## Te + Cs system (two neutral atoms in free space), lowest-energy spin-unrestricted solution found
scalar-relativistic r²SCAN results
remark: spin-contaminated, so the true ground state's may differ
N↑ − N↓ at 0.6 Å separation: 1
N↑ − N↓ at 0.9 Å separation: 1

## Mn + Cd system (two neutral atoms in free space), lowest-energy spin-unrestricted solution found
scalar-relativistic Hartree-Fock results
remark: unlike r2SCAN's
N↑ − N↓ at 2 Å separation: 7
N↑ − N↓ at 2.2 Å separation: 7